{"compound": "Re at the Σ19 (116)[1-10] symmetric tilt grain boundary in bcc Mo", "system": "substituting for Mo 0.9 Å from the boundary plane, one solute atom per 0.61 nm²", "method": "DFT-r2SCAN", "remark": "this method missed its lab check", "segregation energy relative to a substitutional site in bulk Mo (negative = favorable segregation) [eV]": -0.41}